Computed values

| Formula | Space group | System | Theory | Remark | Result |
|---|---|---|---|---|---|
| AlB3N4 | R3m, no. 160 | external pressure of 3 GPa | DFT (PBE) | - | electron effective mass m* 0.46 m₀ |
| ordered Hf0.5Zr0.5O2 | P-4m2, no. 115 | - | DFT (PBE) | doubtful: it includes the strain energy of another functional's geometry | heat of formation -3.47 eV atom⁻¹ |
| Ti2S3O | Amm2 | +0.8% uniaxial strain along [010] | DFT (PBEsol) | - | longest O bond length in the first coordination shell 2.038 Å; mean transverse strain ε_trans -0.105 % |
| Zr2TiSiO8 | Cmm2, no. 35 | - | mBJ | doubtful | electron effective mass m* 3.42 m₀ |
| BaMnF4 | Cmc21 | on the lattice of BaCuF4 | DFT (PBE) | - | calculated energy band gap 2.05 eV |
| In2PAs | P-4m2 | +2.4% biaxial strain in the (001) plane | PBE+D3 | - | strain energy per atom 6.349 meV/atom; mean in-plane stress σ∥ (positive = tensile) 1.655 GPa |
| Mo4GaTe8 | F-43m, no. 216 | - | PET-OMat-S (machine-learned potential) | - | heat of formation -0.28 eV atom⁻¹ |
| BaSr2O3 | P-3m1, no. 164 | - | DFT (PBEsol) | - | low-frequency dielectric constant 29.0 |